cubic NaCl(110)/orthorhombic Sr3Sn2O7(100) heterojunction, lattice match 2; r2SCAN+rVV10 with HSE06 band edges; ΔEv (NaCl relative to Sr3Sn2O7) -1.10 eV; ΔEc (NaCl relative to Sr3Sn2O7) 1.45 eV
orthorhombic YAlO3(001)/monoclinic ScTaO4(110) heterojunction, lattice match 2; r2SCAN+rVV10 with HSE06 band edges; ΔEv (YAlO3 relative to ScTaO4) 0.626 eV; ΔEc (YAlO3 relative to ScTaO4) 2.19 eV
tetragonal BaTiO3(100)/PbFCl-type LaSF(001) heterojunction; r2SCAN+rVV10 with HSE06 band edges; ΔEv (BaTiO3 relative to LaSF) -0.372 eV; ΔEc (BaTiO3 relative to LaSF) 0.559 eV
Fm-3m LiCl(100) on I41/a CaZnF4(001); r2SCAN+rVV10 with HSE06 band edges; ΔEv (LiCl relative to CaZnF4) 2.11 eV; ΔEc (LiCl relative to CaZnF4) 2.18 eV
trigonal MgCl2(0001)/zircon-type GdVO4(100) heterojunction; r2SCAN+rVV10 with HSE06 band edges (remark: 4f levels left out); ΔEv (MgCl2 relative to GdVO4) -0.559 eV; ΔEc (MgCl2 relative to GdVO4) 1.98 eV
fluorite CaF2(110)/orthorhombic MoO3(100) heterojunction; r2SCAN+rVV10 with HSE06 band edges; ΔEv (CaF2 relative to MoO3) 1.01 eV; ΔEc (CaF2 relative to MoO3) 7.30 eV
cubic Sc2O3(110)/zinc-blende BeTe(110) heterojunction; r2SCAN+rVV10 with HSE06 band edges; ΔEv (Sc2O3 relative to BeTe) -2.44 eV; ΔEc (Sc2O3 relative to BeTe) 0.860 eV
trigonal CaI2(0001)/trigonal BaMg2P2(0001) heterojunction; r2SCAN+rVV10 with HSE06 band edges; ΔEv (CaI2 relative to BaMg2P2) -3.06 eV; ΔEc (CaI2 relative to BaMg2P2) -0.533 eV